crystal  symmetry  case  functional  remark  result
clean (0001) surface of cobalt  -  surface Co atom (bonded to 9 Co, and to O of the adsorbate; 0.2 Å above the adsorbate-free surface's top heavy atom) beside intact adsorbed EtOH, θ = 1.19 nm⁻²  RPBE ΔSCF on r²SCAN+rVV10 geometries  its calibration, in a metal, may not carry over; about the mean of a spin-split line  binding energy of the Co 2p3/2 photoemission line (zero at the Fermi level, calibrated using one measured line) 778.15 eV
(0001)-oriented alpha-quartz SiO<sub>2</sub> substrate with 9.7 geminal surface hydroxyls per nm²  -  ordered monolayer of the silanetriol C8H20O3Si (O-H* + R-Si(OH)3 → O-Si(OH)2R* + H2O, R = octyl)  rev-vdW-DF2  not checked against measurements; the silanes aren't cross-linked; a small difference, which magnifies errors  ΔE per added molecule (3.25 → 4.87 molecules/nm², ΔE < 0 favorable) -0.9 eV
the gas-phase dissociative ionization e⁻ + CCl2Br → CClBr⁺ + Cl + 2 e⁻  -  -  PBE0-D3(BJ)//ωB97X-D3(BJ)  not checked against measurements  thermodynamic threshold (T = 0 K) 11.93 eV
rutile TiO<sub>2</sub>  -  (100) film strained 50% of the way to the lattice of WO2, space group Pnnm  DFT-LDA  not checked against measurements  strain energy with respect to the stress-free structure 39.7 meV per formula unit; avg. in-plane stress (tensile +, compressive −) -3.9 GPa; in-plane strain imposed via the basal lattice parameter (positive = tensile) 3.38 %; strain applied to the film plane via the c lattice parameter (tension positive) -2.81 %
AlH(CH<sub>3</sub>)<sub>2</sub>Br* + TiBr<sub>3</sub>* -> Ti(CH<sub>3</sub>)Br<sub>3</sub>* + AlH(CH<sub>3</sub>)Br* on γ-TiAl(110) with Al termination  -  -  rev-vdW-DF2  this method puts whole depositions too far uphill; a bond is so stretched that an adsorbate may be little more than its pieces  Δ<sub>r</sub>E for separately adsorbed species -0.32 eV
gas-phase reaction ZnCl(OtBu) → Zn(OtBu) + Cl  -  -  a collision-limit estimate on PBE0-D3(BJ)  not checked against measurements  log10 of an upper bound on the high-pressure rate constant in s⁻¹ at 200 °C -30.8; log10 of an upper bound on the high-pressure rate constant in s⁻¹ at 300 °C -22.5; log10 of an upper bound on the high-pressure rate constant in s⁻¹ at 400 °C -16.7
diamond-cubic germanium  Fd-3m  Bi substitutional (BiGe), q = +1, defect density 1×10²⁰ cm⁻³, without phonon-carrier scattering  r²SCAN + T-matrix and Boltzmann transport  this method missed its lab check on dopants that give free carriers  average rate of phonon scattering by defects at 0.5 THz 0.049 ns⁻¹; average rate of phonon scattering by defects at 1 THz 1.4 ns⁻¹; average rate of phonon scattering by defects at 1.5 THz 62 ns⁻¹; average rate of phonon scattering by defects at 2 THz 61 ns⁻¹; average rate of phonon scattering by defects at 3 THz 37 ns⁻¹; average rate of phonon scattering by defects at 4 THz 13 ns⁻¹
MoBr<sub>3</sub>(ads) → MoBr<sub>2</sub>(ads) + Br(ads) on the Mo(111) surface  -  -  harmonic transition-state theory on optB88-vdW//rev-vdW-DF2  the same calculation in rev-vdW-DF2 missed its lab check on barriers; the saddle is mainly another motion than the bond's breaking  200 °C forward rate constant, log10(k/s⁻¹) 11.4; 300 °C forward rate constant, log10(k/s⁻¹) 11.6; 400 °C forward rate constant, log10(k/s⁻¹) 11.7; log10 k<sub>b</sub> (s⁻¹ per site, unit coverages) at 300 °C 9.3
cubic copper  Fm-3m  vacancy-trapped nitrogen, N in 5-fold Cu coordination  r²SCAN  rough, from a coarse k-mesh  defect relaxation volume 3.9 Å3
cubic wolfram  Im-3m  F interstitial (F<sub>i</sub>)  LAK + defect scattering theory  spin-orbit coupling would change it  dilute-limit defect resistivity per at.% 10.3 μΩ cm per at.%
amorphous phase of In-Ga-Zn-O with 2:1:3 cation stoichiometry  -  Ga atom (bonded to 4 O; 3.57 Å from the defect) at interstitial H (charge -1; as a hydroxyl; nearest metals Zn at 2.4 Å, Zn at 2.5 Å, In at 2.6 Å, In at 2.6 Å and In at 2.7 Å)  HSE06 on r²SCAN geometries  such values missed their lab check; a learned potential made the glass; metals trap two of the electrons, and in HSE06 such forms are almost never as stable as charge +1; includes a lasting rearrangement of the glass; the sign means little, as η is near 1  ⁷¹Ga NMR quadrupolar coupling parameter C_Q 17.1 MHz
F_O in low-density a-InGaZnO<sub>4</sub> (4.75 g/cm³)  -  at an O position whose bonds measured 1.86 and 1.89 Å to Ga and 2.23 Å to In before the defect was introduced  HSE  a learned potential made the glass; not checked against measurements; one site in one model  (-/+) charge transition level below the CBM -0.40 eV
first intermediate on the reaction path for Si–O cleavage by HF<sub>2</sub>⁻(aq) in SiO<sub>2</sub> modeled as the SiF<sub>3</sub>-OSi(OH)<sub>2</sub>F cluster  -  3 further explicit waters, etchant at 1 mol/L, associative path; at this point: adduct  ωB97M-V/SMD//B3LYP-D4  -  Wiberg index of the scissile Si–O bond to the leaving group 0.67; IAO partial charge of the central Si 2.06 e; leaving-oxygen IAO charge -1.03 e
w-CoO(0001) with a bridging OH density of 5.7 × 10¹⁴ cm⁻² (Co native oxide model)  -  reaction O-H* + Hf(NMe2)4 → O-Hf(NMe2)3* + HNMe2 (Hf(NMe2)4 = tetrakis(dimethylamido)hafnium) at a full inhibitor layer of aniline (bound by aniline + OH* → C6H6N* + H2O; 3.6 per nm²), cell footprint 1.40 nm², gas pressure set to 10 Pa  transition-state theory on optB88-vdW//r²SCAN+rVV10  not checked against measurements; this method nearly closes the oxide's gap; with estimated vibrations  Arrhenius activation energy at 250 °C, relative to the adsorbed state 1.09 eV; decadic logarithm of the rate coefficient in s⁻¹ for reaction out of the adsorbed state at 250 °C -2.7; log10 of the reactive uptake coefficient at 250 °C -12.9
amorphous phase of In-Ga-Zn-O with 4:1:1 cation stoichiometry  -  H atom (neighbours Zn at 1.74 Å (which has 3 O), In at 2.32 Å (5 O), In at 2.37 Å (5 O); nearest O at 2.50 and 2.64 Å) at interstitial H (charge -1; as H on metal; nearest metals Zn at 1.7 Å, In at 2.3 Å, In at 2.4 Å, In at 2.5 Å and In at 3.0 Å)  HSE06 on r²SCAN geometries  such values missed their lab check, which had only other elements; a learned potential made the glass; usually not the lowest form at this charge; includes a lasting rearrangement of the glass  nuclear quadrupole coupling constant C_Q of ²H 0.034 MHz; electric-field-gradient (EFG) asymmetry η 0.13
cubic nickel monoaluminide  Pm-3m  substrate-free layer, 1.21 nm thick, parallel to the (110) plane, 6 atomic layers thick, top surface covered by an ordered hydrogen overlayer at 8.6 atoms nm⁻²  r²SCAN  this method missed its lab check on elements' work functions  average work function of the top and bottom surfaces 4.58 eV
Al–Sb bond cleavage in Al(OH)<sub>2</sub>(H<sub>2</sub>O)-SbH<sub>2</sub> (a cluster model of AlSb) by H<sub>3</sub>PO<sub>4</sub> in aqueous solution  -  3 additional explicit water molecules, 1 M etchant, pathway in which the metal first binds the incoming group  ωB97M-V/SMD//B3LYP-D4  this method missed its lab check; includes the metal's uptake of water; the metal may hold too few waters  ΔE<sub>el</sub>(separated reactants → product complex) -167.7 kJ/mol
MeCHO adsorbed on Ru(0001), with a full layer of H in fcc hollows  -  adsorbed without dissociation, 0.99/nm²  r²SCAN+rVV10  not checked against measurements; at best metastable, as a reacted form is lower in r2SCAN+rVV10  adsorption energy (negative if bound) -0.31 eV
amorphous Si<sub>3</sub>N<sub>4</sub> network  -  reaction Si-N + NH3 → Si-NH2 + H-N of one molecule with one Si-N bond, at the TS geometry, for one 1.74 Å bond chosen as representative, with 4 N around the Si under attack and 3 Si around the leaving N, at 109° and 130° to the bond  r²SCAN+rVV10  a learned potential made the glass; the attacked bond doesn't fully break; a higher saddle may lie on the way  net Bader charge of the silicon atom under attack 3.10 e; Bader charge on the leaving N atom -2.16 e; Bader charge of the nitrogen from the molecule -1.62 e; Bader charge q(H) of the transferred atom 0.49 e
InAs (F-43m) with Si on 3.12% of the In sites (5.6×10²⁰ cm⁻³)  -  periodic array of neutral dopants, at the undoped r2SCAN+rVV10 lattice, no spin-orbit coupling  r²SCAN  the same calculation in HSE06 missed its lab check  rigid-band blue shift of the absorption edge of the undoped host at the same electron density 1.426 eV; optical mass m<sub>opt</sub> of the unperturbed host bands filled to the same electron concentration 0.237 mₑ; unscreened Drude plasma frequency of the pure host with equivalent rigid-band electron doping 1.80 eV
free pair of neutral zinc and rhodium atoms  -  ΔE = E<sub>pair</sub> − ΣE_atom, lowest electronic state identified  scalar-relativistic PBE0  not checked against measurements  V(r = 1.3 Å) 35.12 eV; V(r = 1.4 Å) 21.96 eV; V(r = 1.5 Å) 13.58 eV; V(r = 1.6 Å) 8.201 eV; V(r = 1.8 Å) 2.293 eV; V(r = 2 Å) -0.098 eV
free pair of neutral helium and lutetium atoms  -  ΔE = E<sub>pair</sub> − ΣE_atom, lowest electronic state identified  scalar-relativistic CCSD(T)  not checked against measurements  V(r = 0.8 Å) 51.90 eV; V(r = 0.9 Å) 34.23 eV; V(r = 1 Å) 22.97 eV; V(r = 1.1 Å) 15.46 eV; V(r = 1.2 Å) 10.37 eV; V(r = 1.3 Å) 6.925 eV
YF<sub>3</sub>(010) facet  -  reaction Y(CH3)2* + F* + CH4(g) → Y(CH3)3* + HF(g) at a top Y atom (originally bonded to 8 F), 1.66 nm² supercell  r²SCAN+rVV10  not checked against measurements  reaction energy of the ligand's uptake 3.83 eV
amorphous In-Ga-Zn oxide (In:Ga:Zn = 3:1:1)  -  O atom (bonded to 3 In and 1 Zn; 3.32 Å from the defect) at an O vacancy (charge +2; the missing O was bonded to 3 In and 1 Ga; nearest metals Ga at 2.1 Å, In at 2.5 Å, In at 2.5 Å, In at 2.7 Å and In at 3.3 Å)  r²SCAN  such values missed their lab check; a learned potential made the glass  electric quadrupole coupling constant C_Q of the O-17 nucleus 2.81 MHz; electric-field-gradient (EFG) asymmetry η 0.86
gas-phase negative ion formation via e⁻ + IrH(CO)<sub>4</sub> → Ir(CO)<sub>4</sub>⁻ + H  -  -  PBE0-D3(BJ)//ωB97X-D3(BJ)  not checked against measurements  thermodynamic threshold (T = 0 K) 0.10 eV
SiCl4 adsorbed on fluorinated anatase TiO2(001), with 4.7 terminal F per nm²  -  coverage 0.78 per nm², intact  rev-vdW-DF2//r²SCAN+rVV10  not checked against measurements; the real surface's reconstruction is left out  adsorption energy (negative if bound) -0.72 eV
the reaction cyclo[CCCHCHCHCH]* → CCHCHCHCHC* on Ir(111)  -  -  rev-vdW-DF2  this method missed its lab check  transition-state energy relative to the adsorbed reactant 1.00 eV
amorphous Al<sub>2</sub>O<sub>3</sub> with 7.2 OH/nm²  -  MoCl5 adsorbed on a full inhibitor layer of butyl(dimethylamino)dimethylsilane (bound by SiMe2(nBu)(NMe2) + H* → SiC6H15* + C2H7N; 2.7 per nm²), cell footprint 1.11 nm², gas pressure set to 10 Pa  transition-state theory on rev-vdW-DF2//r²SCAN+rVV10  not checked against measurements; one patch of a glass that a learned potential made; the slab has a lower form; with estimated vibrations  log10 of the equilibrium fractional coverage by the intact molecule at 400 °C, ignoring reactions -9.2
dissociative electron attachment to gas-phase BCl(NH<sub>2</sub>)<sub>2</sub> yielding Cl⁻ and B(NH<sub>2</sub>)<sub>2</sub>  -  -  CCSD(T)//ωB97X-D3(BJ)  not checked against measurements  thermodynamic threshold (T = 0 K) 1.76 eV
O on N's site in a stack of amorphous SiO<sub>2</sub> between TaN(001) electrodes with 4.0 more O per nm²  -  electrode plane in contact with the oxide, interface 1, first shell of 5 Ta, defect coverage 8.0×10¹³ cm⁻²  LAK  one site in one model  Bader charge on O -1.43 e
amorphous HfO<sub>2</sub> with 6.7 OH/nm²  -  butanal adsorbed, surface cell area 1.19 nm²  r²SCAN+rVV10  not checked against measurements; one patch of a glass that a learned potential made  molecular adsorption energy, E(surface + molecule) − E(surface) − E(molecule) -1.22 eV
CH<sub>3</sub>CHCHC(CH<sub>3</sub>)O on the Si-terminated (111) surface of CoSi<sub>2</sub>  -  -  rev-vdW-DF2  -  minimum adsorbate–surface C–Si distance 1.92 Å; minimum adsorbate–surface C–Co distance 2.23 Å; minimum adsorbate–surface O–Si distance 1.72 Å; max. C-C bond length (adsorbate) 1.52 Å; C–O bond length in the adsorbate 1.39 Å